{"compound": "AgInGeS4", "space_group": "I-4", "method": "r2SCAN", "average ε∞": 5.651, "orientationally averaged refractive index in the long-wavelength limit": 2.377}